Computed values

At the CCSD(T)//ωB97X-D3(BJ) level, the gas-phase ion-pair formation e⁻ + Zr(NH2)2(NMe2) → Zr(NH2)(NMe2)⁺ + NH2⁻ + e⁻ (remark: not checked against measurements) shows a thermodynamic threshold energy at 0 K of 9.49 eV.
At the r2SCAN-D4//ωB97X-D3(BJ) level, the gas-phase ion-pair formation e⁻ + BCl2(Me-amd) → BCl2⁺ + Me-amd⁻ + e⁻ (Me-amd: N,N'-dimethylacetamidinato) (remark: not checked against measurements) shows a thermodynamic threshold energy at 0 K of 10.84 eV.
At the B2GP-PLYP-D3(BJ)//ωB97X-D3(BJ) level, the dissociative (e,2e) reaction of gas-phase CF<sub>3</sub>CH<sub>2</sub> leading to atomic H and rearranged CF<sub>3</sub>CH⁺ (parent molecule: 2,2,2-trifluoroethyl radical) (remark: not checked against measurements) shows a thermodynamic threshold energy at 0 K of 12.40 eV.
According to CCSD(T)//ωB97X-D3(BJ), e + SeCl(SH) → Cl + Se(SH)+ + 2e (dissociative ionization, gas phase) (remark: not checked against measurements; a ground state's spin is unsure) has a thermodynamic threshold energy at 0 K of 11.45 eV.